{"formula": "tetragonal NbZrSi", "sg": "No. 139", "xc": "PBEsol, quasi-harmonic to first order", "axial thermal expansivity in the c direction at room temperature from DFT-PBEsol [ppm/K]": 5.1}
{"formula": "tetragonal Be2NbB2", "sg": "No. 139", "xc": "PBEsol, quasi-harmonic to first order", "axial thermal expansivity in the c direction at room temperature from DFT-PBEsol [ppm/K]": 6.0}